Simulation summary

compound; symmetry; case; method; remark; ΔE (vs. Pnnm phase) [meV atom⁻¹]
CN; #187; -; PET-OMAD-S (machine-learned potential); -; 2941
1T-palladium diselenide; #164; starting from the octahedral 1T polytype; LDA; doubtful: it includes the strain energy of another functional's geometry; -59.97